Calculated properties

We ran r²SCAN+rVV10 on atomic F adsorbed on Ru(0001), with a full layer of H in fcc hollows (coverage 0.99 per nm²) (remark: at best metastable, as a reacted form is lower in r2SCAN+rVV10) and found that its shortest bond length between an F atom of the adsorbate and an Ru atom of the surface is 1.99 Å.
When F$_2$ on an initially clean (110) surface of RuAl (coverage 1.00 per nm², reacted: split into 2 × F (on Al and Ru), 1 F-F bond opened) is calculated with r²SCAN+rVV10, the shortest bond length between an F atom of the adsorbate and an Ru atom of the surface is 2.31 Å and the shortest bond length between an F atom of the adsorbate and an Al atom of the surface is 1.76 Å.